Calculated properties

According to BLYP, the CaLa₄Ag₅(1 1 0) surface (P4/mmm, No. 123) (7.8 Å slab) has a work function φ of 2.0 eV.

At the r2SCAN+SOC level, the (001) surface of Ag2In (Cmcm) (9.6 Å film) shows a density of electronic states g(E) within roughly 0.2 eV on either side of the Fermi level of 0.340 states/eV per atom.

At the WC level, Bi replacing Ta in Sr₂TaRuO₆ (Fm3̄m, No. 225) (substitution level 1/4) (remark: doubtful: it includes the strain energy of another functional's geometry) shows a ΔE_sub of 9.8 eV.

According to GGA-PBEsol, ullmannite-type IrBiTe has a ΔEf of -0.2 eV/atom.

According to HSE06+D3, a sheet of HRhS2 (Pmn21) (1 layer) has an ionization potential of 6.2 eV.

At the vdW-DF-C09 level, the (100) surface of Pd2Au2Ag3 (C2/m) (8.8 Å film) shows a density of electronic states g(E) within roughly 0.2 eV on either side of the Fermi level of 0.291 states/eV per atom.

At the r²SCAN level, YPt5Pd2 (Pbam) shows a lattice parameter a of 5.647 Å, a unit cell dimension b of 11.48 Å and a c-axis lattice parameter of 4.000 Å.

According to SevenNet-l3i5 (machine-learned potential), the SrSnS₂(1 0 0) surface (Pmn2₁, No. 31) (8.3 Å slab) has a surface energy of 0.4 J/m².

According to GGA-PBEsol, Sn₅Si (Cmc2₁, No. 36) has an atomic volume of 35 Å³/atom.

Experimentally, undoped SrTiP2O8 (phase not stated) has an optical gap of 3.6 eV (UV absorption edge, UV-Vis absorption). At the GGA-PBEsol level, Si substituting for P in SrTiP2O8 (C2/c) (1 in 8) shows a computed largest gap near EF of 2.777 eV and a computed HOMO-LUMO gap of 0.000 eV.

According to PET-OMat-S (machine-learned potential), PtNiCu₂Al₆ (Cm, No. 8) has a lowest q = 0 optical phonon frequency ν_opt (minus sign if imaginary) of 102.5 1/cm.

At the PET-MAD-S 1.6 (machine-learned potential) level, neutral antisite Cr on the N sublattice in Cr₃N (P312, No. 149) (in the nitrogen-rich limit, using a cell of 24 atoms) shows a defect formation enthalpy ΔHf of 6.0 eV.